Simulation summary

With DFT (r2SCAN), we obtain for ordered In2.5Al0.5O2 (space group R-3m, No. 166) a V/N of 16.4 Å³/atom.